## Al2InN4Sc (P2/m), shear strain of +1.2% between the [001] and [010] directions
PET-OMAD-S (machine-learned potential) results
energy relative to the unstrained structure: 0.732 meV/atom
shear stress σs: 1.917 GPa

## S3Se5W4 (P3m1), (0001) plane strained biaxially by +3%
GFN1-xTB (tight binding) results
energy relative to the unstrained structure: 20.64 meV/atom
⟨σ∥⟩ (tension positive): 5.811 GPa

## AuPdSn8 (C222), shear strain of +2.25% between the [001] and [100] directions
PET-OMAD-S (machine-learned potential) results
energy relative to the unstrained structure: 1.362 meV/atom
shear stress σs: 0.803 GPa

## GeSi3 (Pmc21), shear strain of +2.25% between the [001] and [100] directions
r²SCAN results
energy relative to the unstrained structure: 1.712 meV/atom
shear stress σs: 1.175 GPa

## AlO3Sc perovskite, +1.5% (010) biaxial strain, out-of-plane dimension fixed
rigid-ion Morse (force field) results
energy relative to the unstrained structure: 7.656 meV/atom
⟨σ∥⟩ (tension positive): 8.275 GPa

## 10H-CSi (P3m1), ε = -3.6% along [0001], all other strain components zero
GGA-PBEsol results
energy relative to the unstrained structure: 25.03 meV/atom
longitudinal stress in uniaxial tension (+) or compression (−): -20.97 GPa

## HfTiO4 (I-4m2), +1.5% biaxial strain in the (110) plane, other dimensions held
RPBE results
energy relative to the unstrained structure: 6.252 meV/atom
⟨σ∥⟩ (tension positive): 4.908 GPa

## HfO2 (P42/nmc), under uniaxial strain of +2% in the [001] direction
GGA-PBE results
energy relative to the unstrained structure: 3.544 meV/atom
longitudinal stress in uniaxial tension (+) or compression (−): 4.898 GPa